Calculated properties

Ta3N5 (amorphous), reaction Ta-N + NH3 → Ta-NH2 + H-N of one molecule with one Ta-N bond, at one 2.2 Å bond picked for a low transition state and for a low product, with the attacked Ta bonded to 6 N, and the leaving N to 3 Ta at angles of 94° and 172° to the bond, at the transition state | r²SCAN+rVV10 (remark: a learned potential made the glass; other bonds change too; the attacked bond doesn't fully break) | Bader charge on the attacked Ta atom: 2.60 e | Bader charge on the leaving N atom: -1.50 e | atoms-in-molecules (AIM) net charge of the molecule's nitrogen: -1.38 e | Bader charge of the transferred hydrogen: 0.47 e